DFT results

Task: estimate the r2SCAN shifted to the HSE06 gap result for holmium pentaphosphide (HoP$_{5}$) (#11).
Answer: refractive index at 589 nm (along c) 3.49, refractive index at 589 nm (along b) 3.79 and refractive index at 589 nm (perpendicular to the bc plane) 3.93

Q: What does r2SCAN give for TiPt9Al2 (P4/mmm)?
A: The colour CIELAB (L*) is 83, the colour CIELAB (a*) is -2, the colour CIELAB (b*) is -1 and the colour CIELAB (C*) is 2.

Q: What does r2SCAN give for CaPb (#123)?
A: The shear modulus is 22.2 GPa, the Young's modulus is 56.1 GPa, the Poisson ratio is 0.26, the density is 6.98 g/cm³, the hydrostatic bulk modulus is 39.0 GPa and the universal anisotropy index is 0.28.

Q: What does r2SCAN+rVV10 shifted to the HSE06 gap give for HgBr$_{2}$·H$_{2}$O (#36)?
A: The onset of direct absorption at 1 per μm is 3.94 eV, the calculated onset above band gap is 0.67 eV, the onset of direct absorption at 10 per μm is 4.91 eV, the direct absorption at 589 nm is 0.00 per μm and the efficiency of an ideal solar cell 0.5 μm thick by direct absorption is 0.1 %.